First-principles data

1. ordered VTa0.5Nb0.5O4 in Immm, neutral Ta_V center, 36-atom cell: HSE06 hybrid DFT DOS within ~0.4 eV of EF 0.055 states/eV per atom, near-EF spin polarization 65.13 %, total magnetization of the cell 12 Bohr magnetons, largest single-site spin moment (m_max) 1.683 Bohr magnetons
2. ScCu5Ga7 in Cm: SG4 DOS within ~0.4 eV of EF 0.266 states/eV per atom
3. Ta2NbWS8 in P3m1, vanadium atom occupying a tantalum lattice site (site 2 of 2), 1 in 6: HSE06 hybrid DFT (remark: doubtful: the cells may be in different spin or electronic states, so their differences needn't come from the stated change) DOS within ~0.4 eV of EF 0.175 states/eV per atom
4. BaMnPF in P4/nmm, neutral P interstitial, 32-atom cell: SOGGA11 DOS within ~0.4 eV of EF 0.592 states/eV per atom, near-EF spin polarization -50.30 %, largest single-site spin moment (m_max) 1.357 Bohr magnetons